Computed values

Cd2BaSb2 (P-3m1); r²SCAN+rVV10; mean atomic volume: 32.1 Å³/atom
K2Be(SeO4)2·2H2O (P2_1/c); r²SCAN; enthalpy of formation: -1.38 eV atom⁻¹
Mg5AuGa2 (Pbam); r²SCAN; unscreened plasma energy of the conduction electrons: 5.84 eV; minimum unscreened plasma energy over polarizations: 5.39 eV; first (lowest) plasmon energy: 11.97 eV; Q_LSP (−ε′/ε″) at 633 nm: 1.1; total solar absorptance of an opaque surface: 19 %; T_lum (film thickness 10 nm): 16 %
C13H16Br2Zr (P-1); r²SCAN with spin–orbit coupling; valence-band spin-splitting energy: 0.00 meV; valence-band spin-splitting strength α_v: 0.00 eV Å; conduction-band spin splitting: 0.00 meV; conduction-band spin-splitting coefficient α: 0.00 eV Å
Ca2FePtO6 (C2/m); r²SCAN+U; G-modulus: 54.6 GPa; modulus of elasticity: 148 GPa; Poisson's ratio ν: 0.36; crystallographic density D_x: 6.18 g/cc; incompressibility K: 171 GPa; A^U: 1.1
K2CaMgBi2 (P-4m2); r²SCAN+rVV10; mean atomic volume: 36.2 Å³/atom
ZrIr5 (Cmmm); r²SCAN; enthalpy of formation: -0.47 eV atom⁻¹
MgB2H6 (P1); r²SCAN; nearest-neighbour bond length d(B–H): 1.22 Å; nearest-neighbour bond length d(Mg–H): 1.94 Å
Ta4Au2CN (P-3m1); r²SCAN; N 2p PDOS per atom integrated over occupied states: 4.0; occupied N 2p band centre relative to E_F: -7.35 eV
PtCu2O4 (C2/m); r²SCAN+U; convex hull distance ΔE_hull: 103 meV per atom; crystallographic density D_x: 8.28 g/cc; DFT+SOC formation energy: -0.687 eV atom⁻¹
AuPd4W (Pmmm); r²SCAN; enthalpy of formation: -0.08 eV atom⁻¹
PtTl2I5 (Fmmm); r²SCAN+rVV10; plasma energy ħω_p: 2.27 eV; √⟨v_F²⟩: 11.0 ×10⁵ m/s; bulk resistivity × electron mean free path: 105 ×10⁻¹⁶ Ω m²; lowest plasma frequency ω_p: 0.07 eV; maximum plasma energy ħω_p: 3.93 eV; ρλ product along the best axis: 35.2 ×10⁻¹⁶ Ω m²
Na5UO2(HSO4)(SO4)3·H2O (P-1); r²SCAN shifted to the HSE06 gap; refractive index in the long-wavelength limit: 1.59; optical dielectric constant: 2.53; RI at 589 nm: 1.61; Δn(λ → ∞): 0.034; birefringence Δn at 589 nm: 0.032; V-number: 41
B2AsP (P-4m2); r²SCAN; unsigned quadrupole coupling constant (QCC) of As: 1.80 MHz; highest NQR transition frequency for As: 0.902 MHz; electric field gradient V_zz at P: -0.03 ×10²¹ V/m²; EFG asymmetry parameter η at the P site: 0.00
Nb2CuLaO7Cl (P4/mmm); r²SCAN; G-modulus: 54.4 GPa; modulus of elasticity: 146 GPa; Poisson's ratio ν: 0.34; crystallographic density D_x: 5.07 g/cc; incompressibility K: 153 GPa; A^U: 1.2
GdLiSeS (R3m); r²SCAN; m_e* (∥ ab): 0.57 m_0; effective electron mass in the c direction: 0.60 m_0
Au3Pt2Pd2 (C2/m); r²SCAN; Pd 4d PDOS per atom integrated over occupied states: 9.3; occupied Pd 4d band centre relative to E_F: -2.35 eV; Pt 5d PDOS per atom integrated over occupied states: 9.0; occupied Pt 5d band centre relative to E_F: -2.74 eV; Au 5d PDOS per atom integrated over occupied states: 9.7; occupied Au 5d band centre relative to E_F: -4.09 eV
cobalt arsenide (Pnma); r²SCAN; L* (CIELAB colour): 74; color coordinate a*: 0.00; CIE b*: 6; chroma (C*_ab): 6
UInCl6 (R-3); HSE06; largest magnitude of the magnetisation integrated over one U-centred atomic sphere: 1.08 μB
Sr2CeNpP4 (P2/m); r²SCAN+rVV10 shifted to the HSE06 gap; refractive index in the long-wavelength limit: 3.64; optical dielectric constant: 13.2; RI at 589 nm: 3.21; Δn(λ → ∞): 0.559; birefringence Δn at 589 nm: 0.141; direct absorption onset at α = 1 μm⁻¹: 1.01 eV
Y5C2I9 (P2_1/c); r²SCAN+rVV10; enthalpy of formation: -1.43 eV atom⁻¹
C30H28O4S4 (P-1); r²SCAN+rVV10; electron density-of-states effective mass: 5.2 m_0; 300 K effective density of conduction-band states N_C: 3e+20 per cm³; energy separation to the next conduction band: 0.04 eV; effective mass of holes: 12 m_0; density-of-states mass m_d* for holes: 9.1 m_0; effective density of states for holes at T = 300 K: 6.9e+20 per cm³
Tl2InPu3O12 (C2); r²SCAN; effective density of states for holes at T = 300 K: 3e+20 per cm³; energy separation to the next valence band of the same spin: 0.02 eV; magnitude of the VBM offset between spin channels: 0.73 eV
C9H18N4O2 (P-1); r²SCAN+rVV10; conduction-band effective mass: 4.50 m_0